Calculated properties

Q: What does LDA give for the (110) surface of ScZrAl in #107 (11.1 Å film)?
A: The work function is 3.8 eV.

Task: estimate the HSEsol result for the (001) surface of La₂Pd₂Au₃ in #12 (20.1 Å film).
Answer: work function 4.4 eV

Q: What does PBEsol give for the (100) surface of Rh2CoSn in I4/mmm (8.0 Å film)?
A: The work function is 4.7 eV.

Q: What does r²SCAN give for the (110) surface of B2 HfRu in Pm-3m (18.1 Å film)?
A: The work function is 4.3 eV.

Task: estimate the PBEsol result for a scandium-for-zirconium substitution (Sc(Zr)) in a sheet of ZrSnSe₄ (1 in 4).
Answer: work function 6.0 eV

Q: What does PBEsol give for the (100) surface of NbCo₅ in #65 (3.6 Å film)?
A: The work function is 4.4 eV.

Q: What does LDA give for the (101) surface of Co₂Cu₂Al in #139 (8.2 Å film)?
A: The work function is 4.3 eV.

Task: estimate the PBEsol result for the (010) surface of CrIr₅ in #65 (5.7 Å film).
Answer: work function 5.3 eV

Q: What does r2SCAN+SOC give for the (112̄0) surface of ZrPtGe in #186 (8.6 Å film)?
A: The work function is 4.5 eV.

Task: estimate the PBEsol result for the (110) surface of Ca₂BiAs in #123 (12.5 Å film).
Answer: work function 3.5 eV

Task: estimate the LDA result for the (101̄1) surface of U₂N₃ in #164 (8.3 Å film).
Answer: work function 3.3 eV

Task: estimate the PBEsol result for the (11-20) surface of MgHf2C in R3m (8.1 Å film).
Answer: work function 3.4 eV

Q: What does PBEsol give for the (100) surface of SrCuGaSi₂ in #119 (6.4 Å film)?
A: The work function is 3.9 eV.

Q: What does r2SCAN+D3(BJ) give for the (010) surface of Sc₆Se₂S₃ in #12 (11.0 Å film)?
A: The work function is 3.2 eV.

Q: What does MS0 give for the (100) surface of Sr₂Ir₂Sn in #15 (9.9 Å film)?
A: The work function is 3.0 eV.

Q: What does r2SCAN+D3(BJ) give for a sheet of 1T-TiSSe in P3m1 (1 layer)?
A: The work function is 5.5 eV.